Simulation summary

bare a-InGaZnO4, surface Zn atom (bonded to 3 O, and to C and Zn of the adsorbate; 1.5 Å below the adsorbate-free surface's top heavy atom) beside intact adsorbed ZnMe2, coverage 0.86 per nm² / HSE06 ΔSCF on r2SCAN+rVV10 geometries (remark: its lab check passed, but had no case like this; one small patch, and a learned potential made the glass; its calibration, in a metal, may not carry over; at best metastable, as a reacted form is lower) / Zn 2p3/2 binding energy (referenced to the vacuum level of the adsorbate-free surface, calibrated to one measured line): 1027.61 eV